Calculated properties

* cesium rubidium gold oxide (CsRbAu2O4) [#38], under 3 GPa: HSE maximum first-shell bond length around cesium 2.951 Å, volume change -12.82 %
* LiAgGa2S4 [I-42m]: LDA average volume per atom 19.7 Å3/atom
* barium nickel copper silicide (BaNiCuSi) [#186]: MGGAC DOS within ~0.2 eV of E_F 0.526 states/eV per atom
* calcium gold zinc silicide (CaAuZn2Si) [#107]: GGA-PBEsol (remark: without LO-TO splitting) ω_max(Γ) 342 cm^-1
* barium strontium tungsten oxide (Ba2SrW2O9) [#166], applied [1-100]–[0001] shear of +3.38%: LDA calculated smallest direct gap 2.661 eV
* Mo2Pb3Sb [Fmm2]: PET-OMat-S (machine-learned potential) Hill-averaged shear modulus G_H 48.60 GPa, aggregate Young's modulus Y (VRH) 124.0 GPa, Hill-averaged Poisson ratio 0.276, longitudinal acoustic velocity (polycrystalline average) 3.712 km s⁻¹, transverse sound velocity v_t of the polycrystalline aggregate 2.064 km s⁻¹, elastic Debye temperature θ_D 241.8 K
* rubidium strontium tantalum oxide (RbSr2TaO5) [#71]: DSH calculated electronic band gap 6.50 eV
* intermetallic Ti4Mo3Cu [#47]: LDA DOS within ~0.2 eV of E_F 1.102 states/eV per atom
* chalcopyrite ZnGeSb2: PET-MAD-S 1.6 (machine-learned potential) average volume per atom 28.5 Å3/atom
* intermetallic RhNi2Mg3 [#123]: r²SCAN ρ_calc 5.770 g/cm^3, average nearest-neighbor distance 2.627 Å, a-axis length 3.067 Å, c 8.972 Å, Mg-site bond length averaged over the 14 nearest neighbours 2.809 Å
* MgScGa6 [P4/mmm]: MACE-MPA-0 (machine-learned potential) E_form -0.27 eV atom⁻¹
* silver indium iodide (AgInI4) [#82], under 3 GPa: r2SCAN+D3(BJ)-ATM average volume per atom 34.9 Å3/atom
* intermetallic V5Ir [#65]: MACE-MPA-0 (machine-learned potential) Hill-averaged shear modulus G_H 75.57 GPa, aggregate Young's modulus Y (VRH) 203.4 GPa, Hill-averaged Poisson ratio 0.345, longitudinal acoustic velocity (polycrystalline average) 5.923 km s⁻¹, transverse sound velocity v_t of the polycrystalline aggregate 2.878 km s⁻¹, elastic Debye temperature θ_D 403.8 K
* Ir2AsPO8 [#44]: GGA-PBEsol (remark: doubtful) E_form -1.09 eV atom⁻¹
* cubic Hf3N4 [I-43d], -1.5% uniaxial strain along [110]: r²SCAN (remark: without LO-TO splitting) ω_max(Γ) 707 cm^-1
* LuLiSeTe [#156]: r²SCAN average volume per atom 27.3 Å3/atom